Calculated properties

amorphous-phase Ta2O5, reaction Ta-O + HBr → Ta-Br + H-O of one molecule with one Ta-O bond, at one 1.81 Å bond picked as typical, with the attacked Ta bonded to 5 O, and the leaving O to 2 Ta at an angle of 141° to the bond, in the product / r²SCAN+rVV10 (remark: a learned potential made the glass; other bonds change too; the molecule splits at another bond first; the attacked bond doesn't fully break; the search may have missed a lower form) / r(Ta_attacked–O_leaving): 2.05 Å / Ta(attacked)–Br(molecule) distance: 2.64 Å / distance d(Br–H) between the molecule's Br and the H being transferred: 2.42 Å / separation between the departing oxygen and the hydrogen being transferred: 0.98 Å